Relaxed structures from a DFT study of HCOO adsorbed on Ru(0001) precovered with 2.9 PF3 per nm²

They can include metastable forms and reference structures, such as a clean host or a free molecule. Learned potentials proposed many of the starting structures, and made any amorphous part.

A slab (CF9HO2P3Ru64), relaxed in rev-vdW-DF2 with the first 32 atoms held:
80
Lattice="10.8425 0 0 -5.4212 9.3898 0 0 0 22.5" pbc="T T F"
Ru 0 1.565 6
Ru 2.711 1.565 6
Ru 5.421 1.565 6
Ru 8.132 1.565 6
Ru -1.355 3.912 6
Ru 1.355 3.912 6
Ru 4.066 3.912 6
Ru 6.777 3.912 6
Ru -2.711 6.26 6
Ru 0 6.26 6
Ru 2.711 6.26 6
Ru 5.421 6.26 6
Ru -4.066 8.607 6
Ru -1.355 8.607 6
Ru 1.355 8.607 6
Ru 4.066 8.607 6
Ru 1.355 0.783 8.138
Ru 4.066 0.783 8.138
Ru 6.777 0.783 8.138
Ru 9.487 0.783 8.138
Ru 0 3.13 8.138
Ru 2.711 3.13 8.138
Ru 5.421 3.13 8.138
Ru 8.132 3.13 8.138
Ru -1.355 5.477 8.138
Ru 1.355 5.477 8.138
Ru 4.066 5.477 8.138
Ru 6.777 5.477 8.138
Ru -2.711 7.825 8.138
Ru 0 7.825 8.138
Ru 2.711 7.825 8.138
Ru 5.421 7.825 8.138
Ru 0.021 1.567 10.25
Ru 2.714 1.554 10.27
Ru 5.419 1.557 10.267
Ru 8.13 1.561 10.265
Ru -1.35 3.899 10.276
Ru 1.353 3.911 10.269
Ru 4.081 3.912 10.252
Ru 6.785 3.906 10.28
Ru -2.699 6.257 10.263
Ru 0.001 6.251 10.265
Ru 2.711 6.253 10.267
Ru 5.431 6.254 10.29
Ru -4.073 8.605 10.286
Ru -1.353 8.605 10.263
Ru 1.376 8.605 10.252
Ru 4.069 8.602 10.273
Ru 1.377 0.778 12.327
Ru 4.066 0.778 12.321
Ru 6.765 0.799 12.318
Ru -0.004 3.149 12.329
Ru 5.434 3.096 12.315
Ru 8.134 3.127 12.319
Ru -1.345 5.449 12.321
Ru 1.35 5.473 12.321
Ru 4.033 5.474 12.307
Ru 2.707 7.796 12.322
Ru -2.69 7.856 12.309
Ru 9.484 0.8 12.435
Ru 2.717 3.127 12.447
Ru 6.787 5.472 12.356
Ru 0.009 7.825 12.445
Ru 5.424 7.798 12.36
O 6.664 5.595 14.448
O 5.569 7.579 14.451
P 9.397 0.913 14.638
P 2.753 3.189 14.646
P -0.081 7.818 14.643
C 6.121 6.587 15.018
F 8.665 2.142 15.326
F 3.784 4.138 15.396
F -1.436 7.416 15.373
F -0.117 0.982 15.493
F 3.065 1.877 15.476
F 1.467 3.632 15.455
F 0.872 6.873 15.483
F 0.185 9.146 15.461
F 3.254 9.165 15.466
H 6.126 6.59 16.123

A slab (CF9HO2P3Ru64), relaxed in rev-vdW-DF2 with the first 32 atoms held:
80
Lattice="10.8425 0 0 -5.4212 9.3898 0 0 0 22.5" pbc="T T F"
Ru 0 1.565 6
Ru 2.711 1.565 6
Ru 5.421 1.565 6
Ru 8.132 1.565 6
Ru -1.355 3.912 6
Ru 1.355 3.912 6
Ru 4.066 3.912 6
Ru 6.777 3.912 6
Ru -2.711 6.26 6
Ru 0 6.26 6
Ru 2.711 6.26 6
Ru 5.421 6.26 6
Ru -4.066 8.607 6
Ru -1.355 8.607 6
Ru 1.355 8.607 6
Ru 4.066 8.607 6
Ru 1.355 0.783 8.138
Ru 4.066 0.783 8.138
Ru 6.777 0.783 8.138
Ru 9.487 0.783 8.138
Ru 0 3.13 8.138
Ru 2.711 3.13 8.138
Ru 5.421 3.13 8.138
Ru 8.132 3.13 8.138
Ru -1.355 5.477 8.138
Ru 1.355 5.477 8.138
Ru 4.066 5.477 8.138
Ru 6.777 5.477 8.138
Ru -2.711 7.825 8.138
Ru 0 7.825 8.138
Ru 2.711 7.825 8.138
Ru 5.421 7.825 8.138
Ru 0.013 1.562 10.268
Ru 2.707 1.561 10.268
Ru 5.431 1.566 10.261
Ru 8.127 1.565 10.261
Ru -1.345 3.905 10.258
Ru 1.36 3.902 10.266
Ru 4.066 3.902 10.26
Ru 6.785 3.905 10.282
Ru -2.708 6.252 10.284
Ru -0.004 6.259 10.261
Ru 2.723 6.264 10.26
Ru 5.429 6.255 10.289
Ru -4.064 8.612 10.264
Ru -1.349 8.596 10.265
Ru 1.364 8.598 10.256
Ru 4.07 8.601 10.271
Ru 1.359 0.799 12.326
Ru 6.774 0.777 12.317
Ru 0.006 3.128 12.326
Ru 2.704 3.122 12.325
Ru 5.42 3.125 12.319
Ru 8.135 3.13 12.322
Ru 4.047 5.441 12.308
Ru -1.352 5.473 12.323
Ru -2.678 7.828 12.31
Ru 0.003 7.823 12.321
Ru 2.691 7.83 12.319
Ru 4.069 0.783 12.437
Ru 9.476 0.798 12.428
Ru 1.354 5.481 12.44
Ru 6.778 5.47 12.354
Ru 5.428 7.805 12.36
O 5.524 7.577 14.448
O 6.68 5.628 14.451
P 4.033 0.743 14.637
P 9.383 0.92 14.635
P 1.397 5.5 14.639
C 6.106 6.606 15.019
F 8.661 2.16 15.313
F 2.782 5.665 15.402
F 0.605 6.61 15.447
F -2.19 8.986 15.391
F 5.38 0.606 15.458
F -0.129 0.986 15.486
F 3.433 1.962 15.451
F 0.873 4.251 15.46
F 3.229 9.183 15.467
H 6.111 6.613 16.123

A slab (CF9HO2P3Ru64), relaxed in rev-vdW-DF2 with the first 32 atoms held:
80
Lattice="10.8425 0 0 -5.4212 9.3898 0 0 0 22.5" pbc="T T F"
Ru 0 1.565 6
Ru 2.711 1.565 6
Ru 5.421 1.565 6
Ru 8.132 1.565 6
Ru -1.355 3.912 6
Ru 1.355 3.912 6
Ru 4.066 3.912 6
Ru 6.777 3.912 6
Ru -2.711 6.26 6
Ru 0 6.26 6
Ru 2.711 6.26 6
Ru 5.421 6.26 6
Ru -4.066 8.607 6
Ru -1.355 8.607 6
Ru 1.355 8.607 6
Ru 4.066 8.607 6
Ru 1.355 0.783 8.138
Ru 4.066 0.783 8.138
Ru 6.777 0.783 8.138
Ru 9.487 0.783 8.138
Ru 0 3.13 8.138
Ru 2.711 3.13 8.138
Ru 5.421 3.13 8.138
Ru 8.132 3.13 8.138
Ru -1.355 5.477 8.138
Ru 1.355 5.477 8.138
Ru 4.066 5.477 8.138
Ru 6.777 5.477 8.138
Ru -2.711 7.825 8.138
Ru 0 7.825 8.138
Ru 2.711 7.825 8.138
Ru 5.421 7.825 8.138
Ru 0.009 1.557 10.265
Ru 2.721 1.553 10.27
Ru 5.414 1.571 10.251
Ru 8.141 1.56 10.274
Ru -1.35 3.912 10.289
Ru 1.352 3.915 10.251
Ru 4.082 3.908 10.27
Ru 6.786 3.897 10.285
Ru -2.707 6.261 10.264
Ru 0.008 6.26 10.281
Ru 2.724 6.251 10.267
Ru 5.43 6.252 10.264
Ru -4.051 8.601 10.266
Ru -1.342 8.608 10.273
Ru 1.367 8.596 10.266
Ru 4.063 8.617 10.25
Ru 1.365 0.775 12.325
Ru 4.056 0.766 12.328
Ru 9.514 0.786 12.322
Ru 0.019 3.097 12.307
Ru 5.414 3.146 12.328
Ru 1.379 5.501 12.316
Ru 4.074 5.474 12.323
Ru 6.745 5.475 12.31
Ru -2.693 7.845 12.321
Ru 0.003 7.823 12.321
Ru 2.707 7.8 12.319
Ru 6.768 0.765 12.432
Ru 2.712 3.132 12.446
Ru 8.155 3.141 12.363
Ru -1.351 5.483 12.353
Ru 5.419 7.829 12.444
O -1.398 5.32 14.445
O 8.281 3.376 14.454
P 6.71 0.634 14.636
P 2.643 3.141 14.645
P 5.472 7.751 14.642
C -1.98 4.352 15.018
F 0.589 8.776 15.323
F 1.308 3.562 15.398
F 6.491 6.769 15.368
F 8.056 0.576 15.465
F 2.902 1.807 15.457
F 5.99 1.751 15.492
F 3.626 4.069 15.469
F 4.188 7.323 15.461
F -5.017 9.044 15.484
H -1.982 4.357 16.123
